Calculated properties

formula, case, method, remark, result
bromellite (BeO), Mo_Be, G0W0 from r²SCAN + r²SCAN relaxation energies, less sure for a partly filled d or f shell; an unsure finite-size correction; the carriers may be the host's own; a charge may not be stable; the host's gap may be too narrow; not converged with the cell's size; not checked against measurements, (4+/3+) CTL above the VBM 1.13 eV
gaseous Mo(NH3)⁻, "sextet, anion of: amminemolybdenum", PBE0-D3(BJ)//ωB97X-D3(BJ), "the quartet is spin-contaminated, so the true gap may differ much; the ion is at best metastable", change in electronic energy from sextet to quartet 0.65 eV
gas-phase dissociative electron attachment e⁻ + BHMeCl → BHMe⁻ + Cl, -, r²SCAN-D4//ωB97X-D3(BJ), not checked against measurements, 0 K thermochemical limit for the reaction 5.42 eV
the gas-phase abstraction Ir(EtCp)(cod) + CH3 → Ir(cyclo[CH2CH2CHCHCH2CHCHCH])(EtCp) + CH4, "cod: 1,5-cyclooctadiene", transition-state theory with Eckart tunneling on r²SCAN-D4//ωB97X-D3(BJ), not checked against measurements, log₁₀[k_∞(100 °C)/(cm³ molec⁻¹ s⁻¹)] -15.3; log₁₀[k_∞(200 °C)/(cm³ molec⁻¹ s⁻¹)] -14.9; log₁₀[k_∞(300 °C)/(cm³ molec⁻¹ s⁻¹)] -14.6; log₁₀[k_∞(400 °C)/(cm³ molec⁻¹ s⁻¹)] -14.4
the aqueous cleavage of the Si-O bond of Si(NH2)(OH)2-OSiH3 (a cluster model of silicon oxynitride) by F⁻, "3 further explicit waters, etchant at 1 mol/L, associative path", ωB97M-V/SMD//B3LYP-D4, this method missed its lab check; the change with temperature is unreliable, largest free energy barrier at 80 °C measured from the reactants or any preceding minimum 73.3 kJ/mol; decadic logarithm of the Eyring–Polanyi rate per bond in s⁻¹ at 80 °C with etchant at 1 mol dm⁻³ 2.0
Ru_W at the (112)[1-10] symmetric tilt grain boundary in C11b WSi2, Γ = 1/0.82 atoms/nm², r2SCAN meta-GGA, not checked against measurements, "change in Griffith work of interfacial separation per solute atom (Rice-Wang, negative if embrittling), solute at the energetically preferred site on either fracture surface -1.06 eV; Δ(2γ_int), solute at its most stable site on either fracture surface -0.21 J m⁻²; ΔE_seg,surf vs substitutional site in bulk WSi2, most stable site on either fracture surface, negative if bound -1.53 eV"
underdense amorphous InGaZnO4 of density 5.53 g/cm³, "O atom (bonded to 1 In, 2 Ga and 1 Zn; 3.41 Å from the defect) at interstitial H (charge +1; as a hydroxyl; nearest metals Zn at 2.5 Å, In at 2.6 Å, Zn at 2.6 Å, Ga at 2.7 Å and Zn at 2.9 Å)", r2SCAN meta-GGA, "not checked against measurements; a learned potential made the glass; the structure isn't a minimum in HSE06; includes a lasting rearrangement of the glass; without the cell's charged background, about 0.2 eV higher per unit of positive charge; with the core hole its sign may differ", initial-state contribution to the O 1s binding energy shift from the average over O atoms in the defect-free film 0.27 eV; initial-state O 1s core-level binding energy shift relative to the same atom in the defect-free structure 0.27 eV
"one Au atom on suspended single-layer 1H-WS2 with two adjacent S2 double vacancies, each an empty column", -, r²SCAN+rVV10, this method missed its lab check; a lower state that displaces an atom of the sheet isn't counted, "E_sheet + E_free atom − E_sheet+atom at the most stable site 3.41 eV; energy relative to bulk Au at its deepest site 0.41 eV; ΔE at the most stable site, relative to an adatom on the defect-free sheet -2.44 eV"
the reaction HI* + F* → HF* + I* on Ru(0001), -, rev-vdW-DF2, this method missed its lab check; a lower minimum lies just before the saddle; the top lies below the separated reactants or products, energy barrier measured from the isolated adsorbed reactants -0.18 eV
"Si(111), with one Cl on each top Si atom", "surface Cl atom (bonded to Al of the adsorbate; 3.0 Å above the adsorbate-free surface's top heavy atom) beside reacted AlMe3 (split into C2H6AlCl (with Cl from the slab, with no bond to the surface) and CH3 (on Si)), coverage 0.87 per nm²", r²SCAN on r²SCAN+rVV10 geometries, other products may be lower, "ground-state q_Bader(Cl) -0.82 e; final-state Bader charge of Cl, including the core-hole charge 0.01 e"
the gas-phase dissociation TeHI⁻ → TeI⁻ + H, -, ωB97M-V//ωB97X-D3(BJ), not checked against measurements, dissociation energy D_0 2.11 eV
Zn_4 on clean Ti-terminated TiN(111), "lowest-energy structure found, unreacted with the surface", r²SCAN+rVV10, "this method missed its lab check; a larger cell may hold a lower, longer shape; the slab's magnetism may be an artefact", "energy per atom to break the cluster up completely into isolated adatoms on the surface 0.18 eV; E_detach (one atom to an isolated adatom) 0.36 eV; energy per atom relative to the bulk metal -0.41 eV; average binding energy per atom of the supported cluster, free-atom reference (positive = bound) 2.10 eV; reaction energy for dissociation into adsorbed fragments of 2 and 2 atoms 0.41 eV"